First-principles data

formula, symmetry, theory, largest zero-frequency second-harmonic coefficient d for co-polarized fields [pm/V], powder-averaged static SHG coefficient [pm/V]
alpha-P4S5, -, "r2SCAN, static, by perturbation theory", 17.97, 11.40
Nd(HCO2)(SO4)·H2O, P41, "r2SCAN, static, by perturbation theory", 1.07, 0.705
SmAl3(BO3)4, "R32, #155", "r2SCAN, static, by perturbation theory", 1.96, 1.35
PtSi3P2, "P1, #1", "r2SCAN, static, by perturbation theory", 130.02, 59.859
tetragonal AgInS2, -, "r2SCAN, static, by perturbation theory", 13.66, 10.00
ordered ZnSe0.2S0.8, "I-4m2, #119", "r2SCAN, static, by perturbation theory", 13.62, 9.97
Hg2GeF6, "R3m, #160", "r2SCAN, static, by perturbation theory", 7.94, 3.5018
RbCaBrCl2, "P4mm, #99", "r2SCAN, static, by perturbation theory", 0.22, 0.18
C-type GaP3O9, "Cc, #9", "r2SCAN, static, by perturbation theory", 0.21, 0.144
KLiGeF6, "P312, #149", "r2SCAN, static, by perturbation theory", 0.11, 0.0774
Cu2ZnSiTe2S2, "C2, #5", "r2SCAN, static, by perturbation theory", 62.83, 36.62
Ge4SiS6, Cc, "r2SCAN, static, by perturbation theory", 15.28, 9.22